Q: What does r2SCAN+U give for SrZn2MnF8 (I-4)?
A: The magnitude of the Mn quadrupole coupling constant is 0.406 MHz and the highest ν_NQR(Mn) is 0.122 MHz.

Q: What does DFT (r2SCAN) give for Cu2BeGeSe4 (I-42m)?
A: The magnitude of the Be quadrupole coupling constant is 0.068 MHz, the highest ν_NQR(Be) is 0.034 MHz, the V_zz(Ge) is 2.17 ×10²¹ V/m², the electric field gradient asymmetry η at the germanium nucleus is 0.00, the magnitude of the Ge quadrupole coupling constant is 10.3 MHz and the highest ν_NQR(Ge) is 1.71 MHz.